DFT results

With HSE06 on r2SCAN geometries, we obtain for an O atom (neighbours Zn at 2.00 Å (which has 4 O), In at 2.03 Å (6 O), In at 2.09 Å (5 O); 3.78 Å from the defect) at an O vacancy (charge 0; the missing O was bonded to 3 In; nearest metals In at 1.9 Å, In at 2.1 Å, In at 2.4 Å, Ga at 3.3 Å and Ga at 3.6 Å) in InGaZnO4 (amorphous, low density, 4.75 g/cm³) (remark: such values missed their lab check; a learned potential made the glass) a quadrupole coupling C_Q of ¹⁷O of 4.21 MHz and a field-gradient asymmetry η of 0.61.